DFT results

Calculations on LuGa7(BF4)8 in I-42m with r2SCAN yield a calculated band gap of 1.2 eV.
Calculations on LaAsTe in Pnma with r2SCAN+rVV10 yield an elongation of the equilibrium shape of 1.09, a flatness of the equilibrium shape of 1.071, a share of the equilibrium shape on its main form of face of 24 %, a mean surface energy of the equilibrium shape of 0.85 J/m², a formation energy of a 5 nm particle of -1.334 eV per atom and a sphericity of the equilibrium shape of 0.96.
With HSE06, we obtain for LiScO₂ in I4₁/amd a volume of 10 Å³ per atom.
With HSE06, we obtain for Ba2ZnGe2O7 in P-421m a calculated least direct gap of 5.16 eV.